Simulation summary

| formula | case | method | remark | result |
|---|---|---|---|---|
| amorphous B0.6Al0.4O0.91N0.39 on 4H-SiC | - | DFT-r2SCAN | a learned potential made the glass | insulator density 2.281 g/cm³; insulator's optical permittivity 2.701 |
| cubic Si(111) deposited on rhombohedral IrF₃(0001) | - | r2SCAN+rVV10 with HSE06 band edges | - | valence offset (film less substrate) 1.65 eV; conduction offset (film less substrate) -0.47 eV |
| crystalline OsPd on amorphous HfO2 | - | DFT-r2SCAN | a learned potential made the glass | work function of the parted electrode 5.274 eV; unrelaxed work of separation 1.501 J/m² |
| rhombohedral CdCl₂(0001)/rhombohedral Al₄C₃(0001) stack | - | r2SCAN+rVV10 | - | work of separation 0.25 J/m²; shortest distance across 3.34 Å; interface dipole -0.01 eV |
| interface between Er and ZnTe(001) | - | r2SCAN with HSE06 band edges | this method failed a lab check: a barrier's change between two contacts on one III–V crystal; this method failed a lab check: a barrier's change between two nitrides or other such compounds on Si or Ge; 4f levels left out | electron barrier 0.77 eV; hole barrier 1.19 eV |
| interface between MoNi₄ and diamond(111) | - | DFT-r2SCAN | - | interface energy 3.23 J/m² |
| Ta(110) on LiYF4(101) (scheelite structure) | - | r2SCAN+rVV10 | - | spacing 2.18 Å |
| R-3 MgPdF6(01-12) on Fddd RuAl2(001) | - | r2SCAN+rVV10 with HSE06 band edges | - | valence offset (film less substrate) -3.23 eV; conduction offset (film less substrate) 0.42 eV |
| P63mc CdS(10-10) on F-43m CdSe(100) | - | r2SCAN+rVV10 with HSE06 band edges | - | valence offset (film less substrate) -0.58 eV; conduction offset (film less substrate) 0.22 eV |
| rhombohedral Ba₃As₂O₈(011̄2) deposited on orthorhombic LaScO₃(001) | - | r2SCAN+rVV10 with HSE06 band edges | - | valence offset (film less substrate) -1.20 eV; conduction offset (film less substrate) -0.77 eV |
| cubic AlP(100) deposited on tetragonal Cu₂ZnGeS₄(001) | - | r2SCAN+rVV10 with HSE06 band edges | - | valence offset (film less substrate) 0.91 eV; conduction offset (film less substrate) 1.51 eV |
| tetragonal MgSiAs₂(110) deposited on tetragonal Si₃Ge(210) [diamond structure (310)] | - | r2SCAN+rVV10 with HSE06 band edges | - | valence offset (film less substrate) -0.85 eV; conduction offset (film less substrate) 0.09 eV |
| β-Al₀.₂₅In₀.₅Ga₁.₂₅O₃/β-Ga₂O₃ interface on β-Al₀.₅In₀.₂₅Ga₁.₂₅O₃(2̄01) | - | a dielectric-dependent hybrid + SOC | this method failed a lab check: barrier for holes | hole barrier from the first layer into the second 0.328 eV |
| P-3m1 PtSe2(0001) on Fm-3m PbS(111) | - | r2SCAN+rVV10 | this method failed a lab check: work of separation | work of separation 0.25 J/m² |
| interface between Zr₃Si₂ and c-BN(001) | - | r2SCAN with HSE06 band edges | this method failed its lab check | electron barrier 3.01 eV; hole barrier 2.77 eV |
| orthorhombic perovskite BaTiO₃(010)/orthorhombic perovskite LaCrO₃(100) stack | - | r2SCAN+rVV10 | - | work of separation 3.32 J/m²; shortest distance across 1.97 Å; interface dipole -0.04 eV |
| monoclinic MoO₂(101̄) contact on cubic ZnS(110) | - | r2SCAN+rVV10 with HSE06 band edges | this method failed a lab check: a barrier's change between two metals on one substrate | electron barrier 2.92 eV; hole barrier 0.49 eV |
| Hf on CdSe(10-10) | - | r2SCAN with HSE06 band edges | this method failed a lab check: a barrier's change between two contacts on one III–V crystal; this method failed a lab check: a barrier's change between two nitrides or other such compounds on Si or Ge | electron barrier 0.08 eV; hole barrier 1.33 eV |
| F-43m ZnSe(110) on I-42d CuAlSe2(110) | - | r2SCAN+rVV10 with HSE06 band edges | this method missed its lab check | conduction offset (film less substrate) -0.45 eV |
| tetragonal BaTe₂(101) deposited on monoclinic Ba₂ZnO₃(001) | - | r2SCAN+rVV10 with HSE06 band edges | - | valence offset (film less substrate) 2.21 eV; conduction offset (film less substrate) -1.18 eV |
| CuAu(101) bonded to Ga₂O₃(100) (β-gallia structure) | - | r2SCAN+rVV10 | this method failed a lab check: a work of adhesion's change between two substrates | work of separation 0.79 J/m²; work of adhesion (at most twice the metal's surface energy) 0.79 J/m²; contact angle 116 degrees |
| P63/mmc YSF(10-10) on Pm-3m KMgF3(110) | - | r2SCAN+rVV10 with HSE06 band edges | - | valence offset (film less substrate) 4.79 eV; conduction offset (film less substrate) -1.48 eV |
| interface between PdSi and InAs(110) | - | DFT-r2SCAN | - | interface energy 0.68 J/m² |
| cubic CoSi(100)/bixbyite Lu₂O₃(100) stack | - | r2SCAN+rVV10 | this method failed a lab check: work of separation | work of separation 1.51 J/m² |
| 1L-WS₂ channel with a Si₀.₉Dy₀.₁O₁.₉₅ dielectric | - | DFT-r2SCAN | a learned potential made the glass; this method failed its lab check | insulator density 2.776 g/cm³; insulator's optical permittivity 2.263 |
| 1L-MoSSe (Se side down) supported on ZrSiTe | - | r2SCAN+rVV10 with HSE06 band edges | this method failed a lab check: a barrier's change between two contacts, against spectra | electron barrier 1.314 eV; hole barrier 0.633 eV |
| Ag(111) bonded to V₂C(110) (ζ-Fe2N type) | - | r2SCAN+rVV10 | - | work of separation 2.46 J/m²; work of adhesion (at most twice the metal's surface energy) 2.46 J/m²; contact angle 10 degrees; spacing 2.03 Å |
| body-centered tetragonal Pa(110)/cubic MgAl₂O₄(111) stack | - | r2SCAN+rVV10 | this method failed a lab check: work of separation | work of separation 2.33 J/m² |
| substitutional Ge on the Si site at the TiSi(010)/Si(110) interface | 1.59·10¹⁴ at./cm² | DFT-HSE06 | the contact is strongly strained; an idealized interface; the same calculation in r2SCAN failed its lab check | energy relative to the main interface site (in place of Si, in the interior of Si) 0.10 eV; energy relative to the main interface site (in place of Si, in the third atomic layer of Si) 0.08 eV; energy relative to the main interface site (in place of Si, in the second atomic layer of Si) 0.08 eV; energy relative to the main interface site (in place of Si, in the first atomic layer of Si) 0.00 eV; energy relative to the main interface site (in place of Si, in the interior of TiSi) 0.51 eV |
| substitutional Pt on the Ti site at the TiN(001)/InP(001) interface | 1.43·10¹⁴ at./cm² | DFT-HSE06 | the Fermi level reaches a band edge; an idealized interface; the same calculation in r2SCAN failed its lab check on Si and Ge | electron barrier -0.23 eV; hole barrier 1.58 eV |
| face-centered cubic Pt(111)/TiAl3-type NbGa₃(101) stack | - | r2SCAN+rVV10 | - | work of separation 4.30 J/m²; shortest distance across 2.33 Å; contact potential 1.32 eV |
| cubic YZn(110) contact on B3 AlSb(110) | - | r2SCAN+rVV10 with HSE06 band edges | this method failed a lab check: a barrier's change between two metals on one substrate | electron barrier 0.83 eV; hole barrier 0.72 eV |